elementary step CH<sub>3</sub>C(CH)(O)O* + O* → CH<sub>3</sub>C(C)(O)O* + OH* on Ir(100) by r²SCAN+rVV10//rev-vdW-DF2 (remark: not checked against measurements) => reaction energy for separately adsorbed reactants and products 0.05 eV